Simulation summary

## BiVO4 [Ama2]
DFT-PBE results
crystal density: 5.82 g/cm3
energy above the lowest-energy combination of other phases: 83 meV atom⁻¹
cohesive energy per atom: 5.30 eV per atom
measured: BiVO4 (pucherite, Pbcn): density 6.69 g/cm³

## KSb(BF4)F3 [P6_3]
DFT-PBE results
crystal density: 2.63 g/cm3
cohesive energy per atom: 4.50 eV per atom

## TbMoO4Cl [C2/m]
DFT-r2SCAN results
crystal density: 4.83 g/cm3
energy above the lowest-energy combination of other phases: -37 meV atom⁻¹

## LaEuHf2N4 [R-3m]
DFT-r2SCAN results
crystal density: 10.44 g/cm3
energy above the lowest-energy combination of other phases: 3 meV atom⁻¹
cohesive energy per atom: 6.52 eV per atom
density of states at the Fermi level: 0.44 per eV per atom

## BiAl2AsO6 [R3]
r2SCAN+rVV10 results
crystal density: 5.54 g/cm3
energy above the lowest-energy combination of other phases: 42 meV atom⁻¹
cohesive energy per atom: 5.36 eV per atom

## Li2MgPt3O8 [R-3m]
DFT-r2SCAN results
crystal density: 7.92 g/cm3
energy above the lowest-energy combination of other phases: -30 meV atom⁻¹
cohesive energy per atom: 4.57 eV per atom

## Pd6AgGa3 [C2/m], no spin
DFT-PBE results
crystal density: 10.31 g/cm3
cohesive energy per atom: 3.77 eV per atom
density of states at the Fermi level: 0.32 per eV per atom

## LiVMoO6 [Immm]
DFT-PBE results
crystal density: 1.57 g/cm3
energy above the lowest-energy combination of other phases: 8 meV atom⁻¹
cohesive energy per atom: 5.75 eV per atom